DFT results

MgHgS2 in P-4m2, #115 by PET-MAD-S 1.6+D3(BJ) (machine-learned potential) -> formation energy -0.99 eV per atom
ReCu2Cl6 in R-3, #148 by rVV10 (remark: not the ground state) -> formation energy -0.71 eV per atom